First-principles data

Calculations on GaRu₂V (Fm3̄m) with r2SCAN yield a N(E) within ~0.2 eV of E_F of 0.140 states/eV per atom. Calculations on HfRh₂Zn (Fm3̄m) with LDA yield a N(E) within ~0.2 eV of E_F of 0.220 states/eV per atom and a mean Fermi velocity ⟨v_F⟩ of 4.623 10⁵ m/s. With r2SCAN, we obtain for O₆PPbPt (P312) (on the lattice of PtPbAsO6) a N(E) within ~0.2 eV of E_F of 0.686 states/eV per atom. Calculations on CoCuHf₂ (Fm3̄m) with r2SCAN yield a N(E) within ~0.2 eV of E_F of 0.785 states/eV per atom and a mean Fermi velocity ⟨v_F⟩ of 3.258 10⁵ m/s. Calculations on AlBa₂Mg₃ (R3̄m) with r2SCAN yield a N(E) within ~0.2 eV of E_F of 0.816 states/eV per atom, a Drude plasma energy ħω_p averaged over directions of 3.337 eV, a Drude ħω_p (ab-plane component) of 3.140 eV, an ω_p ∥ c of 3.700 eV, a ⟨ρλ⟩ (orientational average) of 18.85 10⁻¹⁶ Ω m² and a resistivity–mean free path product in the basal plane of 21.48 10⁻¹⁶ Ω m². Calculations on InGa2BSb3P (Cm) (on the lattice of InGa2BAs3P) with HSE06 yield a N(E) within ~0.2 eV of E_F of 0.046 states/eV per atom. With PBEsol, we obtain for GaHg₃Sr (I4mm) (-1.5% uniaxial strain along [100]) a N(E) within ~0.2 eV of E_F of 0.418 states/eV per atom, a strain-induced change in total energy of 0.675 meV atom⁻¹ and a uniaxial stress (+ tensile, − compressive) of -0.682 GPa. Calculations on kotulskite (PdTe) (P6₃/mmc) (+2.4% biaxial strain in the (10-10) plane) with rMS-RPBEl yield a N(E) within ~0.2 eV of E_F of 0.506 states/eV per atom, a mean Fermi velocity ⟨v_F⟩ of 5.815 10⁵ m/s, a Drude plasma energy ħω_p averaged over directions of 5.810 eV, a ⟨ρλ⟩ (orientational average) of 11.20 10⁻¹⁶ Ω m², a strain-induced change in total energy of 8.007 meV atom⁻¹ and a half-trace of the in-plane stress tensor (compression negative) of 2.439 GPa.